First-principles data

* intermetallic La<sub>3</sub>Pt<sub>2</sub>NiZn<sub>3</sub> in P-62m, neutral v<sub>Pt</sub> defect, 27-atom cell: r2SCAN+rVV10+SOC density of states within about 0.4 eV of the Fermi level 0.668 states/eV per atom